{"formula": "Ag2Sn3", "sg": "P63/mmc", "xc": "PET-OMAD-S (machine-learned potential)", "bulk modulus [GPa]": 62}
{"formula": "tetragonal Sc4GaN5", "sg": "#87", "xc": "MACE-MPA-0 (machine-learned potential)", "bulk modulus [GPa]": 196}
{"formula": "monoclinic Mo4Mn5CrFe2", "sg": "#12", "xc": "SevenNet-l3i5 (machine-learned potential)", "bulk modulus [GPa]": 207}
{"formula": "orthorhombic Zr2In", "sg": "#63", "xc": "r2SCAN meta-GGA", "bulk modulus [GPa]": 98}
{"formula": "LaFeGa5", "sg": "P4/mmm", "xc": "PET-OMat-S (machine-learned potential)", "remark": "not the ground state", "bulk modulus [GPa]": 73}
{"formula": "Cs2KWBrCl5", "sg": "I4mm", "xc": "SevenNet-l3i5 (machine-learned potential)", "bulk modulus [GPa]": 15}
{"formula": "trigonal RbCuGeF6", "sg": "#149", "xc": "PET-MAD-S 1.6 (machine-learned potential)", "bulk modulus [GPa]": 32}
{"formula": "orthorhombic Mg3HgSe4", "sg": "#25", "case": "on the lattice of Cd3HgSe4", "xc": "SevenNet-l3i5 (machine-learned potential)", "bulk modulus [GPa]": 33}
{"formula": "rhombohedral Ba4AgAu2Bi", "sg": "#166", "xc": "PET-OMat-S (machine-learned potential)", "bulk modulus [GPa]": 24}
{"formula": "rhombohedral TiBi2ScO6", "sg": "#146", "case": "on the lattice of TiBi2FeO6", "xc": "MACE-MPA-0 (machine-learned potential)", "bulk modulus [GPa]": 101}
{"formula": "hexagonal VNi7", "sg": "#187", "xc": "MEAM (force field)", "bulk modulus [GPa]": 183}
{"formula": "orthorhombic Ga4In4P5As3", "sg": "#25", "xc": "PET-OMat-S (machine-learned potential)", "bulk modulus [GPa]": 60}
{"formula": "VRuCoGa", "sg": "P4mm", "xc": "DFT (PBEsol)", "bulk modulus [GPa]": 193}
{"formula": "Ti5Cr3", "sg": "P4/mmm", "xc": "PET-OMat-S (machine-learned potential)", "bulk modulus [GPa]": 112}
{"formula": "monoclinic Li4CdN2", "sg": "#12", "xc": "DFT-LDA", "bulk modulus [GPa]": 75}
{"formula": "tetragonal BaYSe2Cl", "sg": "#123", "xc": "HSE06 hybrid DFT", "bulk modulus [GPa]": 48}
{"formula": "orthorhombic YInPt2O7", "sg": "#74", "xc": "r2SCAN meta-GGA", "bulk modulus [GPa]": 216}
{"formula": "tetragonal Cu2SiTe4", "sg": "#121", "xc": "MACE-MPA-0 (machine-learned potential)", "bulk modulus [GPa]": 25}
{"formula": "trigonal NbMn8Co3", "sg": "#156", "xc": "SevenNet-l3i5 (machine-learned potential)", "bulk modulus [GPa]": 171}
{"formula": "Mn3CoRuGe3", "sg": "P6322", "xc": "MACE-MPA-0 (machine-learned potential)", "bulk modulus [GPa]": 140}
{"formula": "PdCu2Sn4", "sg": "R-3m", "xc": "PET-OMat-S (machine-learned potential)", "bulk modulus [GPa]": 79}
{"formula": "orthorhombic CrRh", "sg": "#38", "xc": "MACE-MPA-0 (machine-learned potential)", "bulk modulus [GPa]": 178}
{"formula": "Nb2MoGe2", "sg": "P4/mbm", "xc": "HSE06 hybrid DFT", "bulk modulus [GPa]": 208}
{"formula": "rhombohedral MgSc2GeO6", "sg": "#146", "xc": "DFT (PBEsol)", "bulk modulus [GPa]": 168}